P-AuBr(001)/cubic BaSnO₃(100) interface, lattice match 2
functional: r2SCAN+rVV10 with HSE06 band edges
valence band offset ΔEv (positive if lower in BaSnO₃): 0.828 eV
conduction band offset ΔEc (positive if lower in BaSnO₃): 0.747 eV